Calculated properties

monoclinic RbBiO₂ (C2/c, No. 15) | r2SCAN+rVV10 | magnetization M: 0.00 μ_B/atom
Ac3In11 (Immm) | r2SCAN+rVV10 | atomic volume: 28.1 Å3/atom